| Formula | Symmetry | Theory | Computed bandgap [eV] |
|---|---|---|---|
| Rb2KVI6 | R-3 | HSE06 | 1.99 |
| NaAlH3 | Imm2 | HSE06 | 3.17 |
| C9H15GdO12 | Cc | r2SCAN+rVV10 | 3.42 |
| K3Re2OBr10 | I422 | HSE06 | 1.26 |
| C10H9CuN2O8 | P-1 | r2SCAN+rVV10 | 0.98 |
| ordered Cs1.5Rb0.5CdH4 | P-3m1 | HSE06 | 4.52 |
| Pd3Cu | Imm2 | r²SCAN | 0.00 |
| CuZnPtO4 | Imma | r²SCAN | 1.30 |